First-principles data

compound  symmetry  method  E_form [eV atom⁻¹]
scandium zirconium nitride ScZr4N5  I4/m  r2SCAN meta-GGA  -2.01
barium ruthenium oxide Ba3Ru2O9  R-3c  r2SCAN meta-GGA  -2.05
CsLiF2  C2/c  r2SCAN+rVV10  -3.06
holmium indium telluride Ho2InTe  Fm-3m  r2SCAN+rVV10  -0.72
PrPd2Sn4  Pnma  r2SCAN+rVV10  -0.61
Fe-Pt compound FePt4  I4/m  r2SCAN meta-GGA  -0.19
copper(II) monofluorophosphate (CuPO3F)  P21/c  r2SCAN+U  -2.03
Zn2GeSiP4  I-4  r2SCAN+rVV10  -0.34